Simulation summary

Q: What does r2SCAN give for a neutral Mg monovacancy in cubic MgO2 (Mg-rich limit)?
A: The defect formation energy is 8.8 eV.

Task: estimate the r²SCAN+U result for the (0001) surface of CaCo(CO3)2 (R-3) (ending in half a plane of Co over CO3).
Answer: outer atoms move out from slab middle (Co) -0.34 Å